| Crystal | Symmetry | Functional | Bulk modulus [GPa] |
|---|---|---|---|
| Ca5PdAg4 | P4/mmm | HSE06 | 38 |